DFT results

r2SCAN-D4//PBE0-D3(BJ) gives the gas-phase reaction CH3C(CH3)NC(CH3)O → CH3C(CH3)NCO + CH3 an enthalpy change for the reaction at 298 K of 262.9 kJ/mol. transition-state theory with Eckart tunneling on ωB97M-V//ωB97X-D3(BJ) predicts that the gas-phase ligand exchange Ru(C2H5)Cp(CO)2 + BH3 → RuHCp(CO)2 + BH2CH2CH3 (remark: not checked against measurements; part of the path wasn't followed, so the barrier may be higher) has a log10 of the high-pressure-limit rate constant (cm³ molecule⁻¹ s⁻¹) at 100 °C of -24.2, a log10 of the high-pressure-limit rate constant (cm³ molecule⁻¹ s⁻¹) at 200 °C of -22.0, a log10 of the high-pressure-limit rate constant (cm³ molecule⁻¹ s⁻¹) at 300 °C of -20.5 and a log10 of the high-pressure-limit rate constant (cm³ molecule⁻¹ s⁻¹) at 400 °C of -19.4. DD-PBE0 + transition-state theory with r2SCAN prefactors predicts that H_i defect in amorphous In-Ga-Zn oxide, cation ratio In:Ga:Zn = 2:1:3 (162-atom sample no. 3) (remark: a learned potential made the glass; the activation energy is too high, to judge by measurements) has an effective activation energy of defect diffusion, charge state +1, 100 to 400 °C of 1.21 eV and a lg(D$_0$ / cm² s⁻¹), charge state +1, Arrhenius fit over 100–400 °C of -1.2. LDA on r2SCAN+rVV10 geometries gives a free-standing (0001) film of 12 cation layers cut from layered hexagonal (P63/mmc) AlN (indexed on a 3.3 × 3.3 × 4.1 Å cell, bare) (remark: not checked against measurements) a γ$_{surf}$ (mean of both faces) of 1.11 J/m^2, an E$_{rel}$ (ref. bulk WZ, P63mc) of 286.0 meV per cation, an energy of the crystal that it was cut from relative to the bulk wurtzite (P63mc) phase of 177.8 meV per cation and an absolute value of the vacuum-level discontinuity across the film of 0.00 eV. PBEsol at r2SCAN's lattice predicts that N on As's site in zinc-blende GaAs (space group F-43m) (charge 0, Td symmetry) has a N–Ga separation averaged over 4 neighbours of the defect's nitrogen atom (64-site supercell, single-k-point sampling) of 2.073 Å. r2SCAN+rVV10 predicts that Me2O adsorbed on α-cristobalite SiO2(101) with 4.9 single silanols per nm² (coverage 0.61 per nm², intact) has a Bader charge on the adsorbate (net, positive for electron loss) of 0.05 e and an adsorbate-induced shift of the vacuum level of -0.45 eV. HSE06 on r2SCAN+rVV10 geometries predicts that Mg-doped monoclinic Hf$_{0.5}$Zr$_{0.5}$O$_2$ (P21/c) with Mg on 3.12% of cation sites and charge-compensating vacancies on 1.56% of O sites (clamped to the polar phase's (001) plane at -3% biaxial strain, in its own lowest orientation, one quasi-random Zr16Hf15MgO63 cell) (remark: not checked against measurements) has an offset of the highest occupied level from that of the polar Pca2_1 film, aligned at the anions of -0.07 eV and a ΔE$_{CBM}$ vs polar Pca21 film (anion alignment) of -0.01 eV. r2SCAN+rVV10 on rescaled r2SCAN geometries predicts that B trapped at a vacancy of Sc in Al3Sc (space group Pm-3m) (remark: not checked against measurements; a site further from the vacancy may bind it more) has a base-10 logarithm of the number of vacancies per host atom needed to bind half of the boron atoms at 100 °C of -1.8, a base-10 logarithm of the number of vacancies per host atom needed to bind half of the boron atoms at 400 °C of -1.6 and a base-10 logarithm of the number of vacancies per host atom needed to bind half of the boron atoms at 800 °C of -1.5. PBE0-D4//rev-vdW-DF2 predicts that bulk solid Ru(C$_{11}$H$_{16}$N)$_2$ (molecular crystal, space group P21212, 2 formula units per primitive cell, hypothetical packing copied from the Fe analogue) (remark: the same calculation in rev-vdW-DF2 missed its lab check on differences between like compounds) has a static-lattice sublimation energy of 110.3 kJ/mol, an enthalpy of sublimation at 298 K, estimated as the static sublimation energy minus 2RT of 105.4 kJ/mol and a D4 dispersion correction to the static sublimation energy of 129.4 kJ/mol. ωB97X-D3(BJ) predicts that gaseous LaH(vinyl)2 (name: hydridodivinyllanthanum) has a zero point energy (ZPE) of 2.335 eV. r2SCAN+rVV10//rev-vdW-DF2 gives the Langmuir–Hinshelwood step cyclo[CCHCH(O)CHCH](a) + O(a) → cyclo[CCCH(O)CHCH](a) + OH(a) over Mo(321) (remark: the same calculation in rev-vdW-DF2 missed its lab check) an activation barrier with respect to the separately adsorbed reactants of 1.66 eV. r2SCAN+rVV10 gives a substrate-free SnO$_2$ film (tetragonal rutile, P42/mnm) with (100) orientation and 8 layers of cations (bare) (remark: not checked against measurements) an effective coordination number in cation layer 1 from the surface, averaged over both faces of 4.9, an effective coordination number in cation layer 2 from the surface, averaged over both faces of 6.0, an effective coordination number in cation layer 3 from the surface, averaged over both faces of 6.0 and an effective coordination number in cation layer 4 from the surface, averaged over both faces of 6.0. scalar-relativistic r2SCAN gives an isolated pair of neutral Fe and La atoms (lowest electronic state found, the interaction energy over the bare nuclei's repulsion) (remark: not checked against measurements; r2SCAN's free La atom has a configuration that isn't the lowest in CCSD(T)) a Coulomb screening function at an internuclear distance of 1 Å of 0.00617, a Coulomb screening function at an internuclear distance of 1.1 Å of 0.00396, a Coulomb screening function at an internuclear distance of 1.2 Å of 0.00250, a Coulomb screening function at an internuclear distance of 1.3 Å of 0.00152, a Coulomb screening function at an internuclear distance of 1.4 Å of 0.000845 and a Coulomb screening function at an internuclear distance of 1.5 Å of 0.000389. LAK on r2SCAN geometries predicts that an O atom (bonded to 3 In; 3.29 Å from the defect) at an O vacancy (charge 0; the missing O was bonded to 2 In, 1 Ga and 1 Zn; nearest metals Ga at 2.0 Å, Zn at 2.5 Å, In at 2.6 Å, In at 2.9 Å and Zn at 3.3 Å) in low-density a-InGaZnO$_4$ model with ρ = 4.75 g·cm⁻³ (remark: such values missed their lab check; a learned potential made the glass) has a ¹⁷O C_Q of 5.09 MHz. scalar-relativistic r2SCAN predicts that a free pair of neutral neon and selenium atoms (lowest electronic state found, the interaction energy over the bare nuclei's repulsion) (remark: not checked against measurements) has a Coulomb screening function at an internuclear distance of 0.15 Å of 0.345, a Coulomb screening function at an internuclear distance of 0.2 Å of 0.267, a Coulomb screening function at an internuclear distance of 0.25 Å of 0.213, a Coulomb screening function at an internuclear distance of 0.3 Å of 0.168, a Coulomb screening function at an internuclear distance of 0.35 Å of 0.133 and a Coulomb screening function at an internuclear distance of 0.4 Å of 0.106. r2SCAN molecular dynamics gives the recoil ejection of Cl from the surface of Cl-terminated Si$_{0.5}$Ge$_{0.5}$(100)-(2×1) (one Cl per dimer atom) (kick 50° from the outward normal at a random open azimuth to the Cl atom, which has 1 Cl-Ge bond to the surface and is outermost, 1.22 nm² cell at 0 K, one trajectory after a recoil of 5.251 eV) a maximum restoring force on the Cl atom of 2.22 eV/Å, an upward displacement of the Cl atom at maximum force of 0.54 Å, a zenith angle of the direction of travel as the ejected Cl clears the surface of 53 °, a tangential kinetic energy of the chlorine atom as it breaks free of the surface of 0.63 eV, a slab kinetic energy as the Cl atom clears the surface of 0.33 eV and a largest displacement of any substrate atom when the chlorine atom breaks free of the surface of 1.26 Å. LDA predicts that wurtzite-structure Al$_{0.75}$Sc$_{0.25}$N with 8.33% of its cation sites occupied by In (stress-free, one quasi-random Al32Sc12In4N48 cell) (remark: the same calculation in HSE06 missed its lab check) has a calculated energy band gap (counting any defect levels) of 3.31 eV. r2SCAN+rVV10//rev-vdW-DF2 gives the reaction Ti(N(CH3)2)2* → Ti(N(CH3)2)* + N(CH3)2* on Si-terminated C49-TiSi2(021) (axes a < c < b) (remark: this method puts whole depositions too far uphill) a ΔE$_r$ (each adsorbed species calculated separately) of -0.30 eV. rev-vdW-DF2//r2SCAN+rVV10 gives the reaction O-H* + AlMe3 → O-AlMe2* + CH4 (first ligand exchange) on m-HfO$_2$($\bar{1}$11) surface with mixed hydroxylation, 2.3 bridging and 2.3 terminal OH per nm² (1.31 nm² cell) (remark: r2SCAN+rVV10 missed its lab check on barriers) an activation energy from the adsorbed state of 0.54 eV, a ΔE$_{TS}$ with reactants at infinite separation as reference of -1.12 eV and a reverse reaction barrier relative to the adsorbed product state of 1.78 eV. ωB97M-V/SMD//B3LYP-D4 predicts that the first transition state in the aqueous cleavage of the Si-O bond of Si(CH3)(OH)2-OSi(OH)3 (a cluster model of a low-k organosilicate) by HF (3 further explicit waters, etchant at 1 mol/L, associative path; at this point: Si-F forms) has a Wiberg bond index of the Si–O bond to the leaving group of 0.69, an IAO charge on the central Si atom of 1.82 e, a leaving O atom charge (IAO) of -1.01 e and a Wiberg bond order (WBO) of the forming silicon–fluorine bond of 0.22. PBEsol + dilute-defect thermodynamics gives a Hf interstitial in Hf$_2$Si (space group I4/mcm, tetragonal) (remark: not checked against measurements) an effective energy of formation of the defect at low temperature, stoichiometric crystal of 7.12 eV. PBEsol on r2SCAN+rVV10 geometries gives a free-standing (110) slab of polar orthorhombic (Pca21) ZrO$_2$ with 8 cation layers (polar axis c, with 3 HF taken up on each face per 37 Å² cell) (remark: not checked against measurements) a γ$_{surf}$ (mean of both faces, relative to the crystal and free HF at 0 K) of -0.98 J/m^2, an energy with respect to the bulk monoclinic (P21/c) phase and isolated HF at 0 K of -233.2 meV per cation, an energy of the parent bulk crystal relative to the bulk monoclinic (P21/c) phase of 52.3 meV per cation and a total-energy change on adsorption per HF added to the pristine slab (negative if stabilizing) of -1.942 eV. PBEsol+SOC + Landauer transport predicts that the fcc Ir(111) / 6.9 H atoms per nm² / fcc Ir(111) junction (listed from the bottom up, close-packed rows parallel, the two leads aligned) (remark: the same calculation in r2SCAN missed its lab check on sharp joins of pure metals; an idealized interface) has an area-specific resistance of 0.153 fΩ m², a R̄ of 21.7 % and a specific Landauer conductance (per unit area) of 1.417 ×10¹⁵ S/m². RPBE + defect scattering theory gives antisite Rh on the Si sublattice in Rh$_2$Si (space group Pnma, orthorhombic) (remark: not checked against measurements) an average residual resistivity per at.% over crystal directions, dilute limit of 56.9 μΩ cm per at.%. LC-ωPBE-D3(BJ)/SMD//B3LYP-D4 predicts that the aqueous hydrolysis of the Si-N bond of Si(NH$_2$)$_2$F-NHSiH$_3$ (Si3N4 cluster model) assisted by ethylenediamine (EDA) (3 further explicit waters, etchant at 1 mol/L, associative path) (remark: this method missed its lab check; the change with temperature is unreliable; probably overstates the barrier, as another protonated group would leave first; ωB97M-V's Si-N barriers are far below those from measured etch rates) has a log10 of the pseudo-first-order Eyring rate constant per bond in s⁻¹ at 80 °C and 1 mol/L etchant of 4.1. HSE06 on r2SCAN geometries predicts that an O atom (bonded to 3 In and 1 Ga; 2.84 Å from the defect) at an O vacancy holding two H (charge 0; as two H on metals; the missing O was bonded to 2 In, 1 Ga and 1 Zn; nearest metals Zn at 1.9 Å, In at 2.2 Å, Ga at 2.3 Å, In at 2.6 Å and Zn at 3.1 Å) in amorphous In-Ga-Zn oxide (In:Ga:Zn = 2:1:2) (remark: such values missed their lab check; a learned potential made the glass; includes a lasting rearrangement of the glass) has a ¹⁷O C_Q of 1.40 MHz. rev-vdW-DF2//PBE0-D3(BJ) predicts that the gas-phase reaction SiH4 → SiH2 + H2 (remark: the same calculation in ωB97M-V missed its lab check on main-group barriers; the saddle lies below the separated products) has an Eyring activation enthalpy at 298 K (single step) of 207.6 kJ/mol. LAK on r2SCAN geometries predicts that an O atom (bonded to 1 In, 1 Ga and 1 Zn; 3.34 Å from the defect) at interstitial H (charge +1; as a hydroxyl; nearest metals Zn at 2.3 Å, Ga at 2.4 Å, Zn at 2.9 Å, Zn at 3.0 Å and In at 3.0 Å) in amorphous In-Ga-Zn oxide (In:Ga:Zn = 2:1:1) (remark: such values missed their lab check; a learned potential made the glass; the structure isn't a minimum in HSE06) has a ¹⁷O C_Q of 4.97 MHz. LAK predicts that Al on Ti's site in a stack of monoclinic ZrO2(010) between TiN(001) electrodes with 5.5 more O per nm² (1.0 Å from the electrode's outer plane at interface 1, at a site bonded to 5 N + 1 O, 9.2×10¹³ per cm²) (remark: one site in one model; the defect moves or rebonds away from this site) has a q$_B$(Al), the net Bader charge of 2.54 e. PBE0-D3(BJ) gives the gas-phase reaction HfCp2Me2 → HfCpMe2 + Cp (remark: not checked against measurements) a bond dissociation enthalpy, ΔH_298 of 424.2 kJ/mol and an entropy change of the reaction at 298 K and 1 bar of 244 J/(mol K). scalar-relativistic MP2 predicts that an isolated pair of neutral Cl and Pd atoms (lowest electronic state found, classical scattering by the repulsive part of the potential, by centre-of-mass energy) (remark: not checked against measurements) has a MTCS at 100 eV of 3.72 Å², a MTCS at 300 eV of 2.36 Å², a MTCS at 1000 eV of 1.27 Å² and a MTCS at 3000 eV of 0.618 Å². rev-vdW-DF2 predicts that SiO adspecies on the Al termination of CuAl$_2$(001) (theta phase) has a ΔZPE of adsorption of 0.04 eV, a Bader charge on the adsorbate (net) of -1.96 e, a change in work function due to adsorption of one adsorbate per 1.46 nm² of 0.14 eV and an upper end of the adsorbate's harmonic vibrational spectrum of 542 cm⁻¹.